Computed values

ZnCo2La6 in Immm, No. 71 by r2SCAN → mean atoms-in-molecules (AIM) charge on La 0.69 e, mean atoms-in-molecules (AIM) charge on Co -1.40 e, mean atoms-in-molecules (AIM) charge on Zn -1.33 e
La2CoAu in Amm2 by r2SCAN → mean atoms-in-molecules (AIM) charge on La 1.19 e, mean atoms-in-molecules (AIM) charge on Co -0.92 e, mean atoms-in-molecules (AIM) charge on Au -1.46 e
Al4PtCeGe2 in R-3m, No. 166 by r2SCAN → mean atoms-in-molecules (AIM) charge on Ce 1.49 e, mean atoms-in-molecules (AIM) charge on Pt -4.45 e, mean atoms-in-molecules (AIM) charge on Al 1.87 e, mean atoms-in-molecules (AIM) charge on Ge -2.26 e
Al5Fe3O12 in C2/m, No. 12 by r2SCAN+U → mean atoms-in-molecules (AIM) charge on Fe 1.85 e, mean atoms-in-molecules (AIM) charge on Al 2.59 e, mean atoms-in-molecules (AIM) charge on O -1.54 e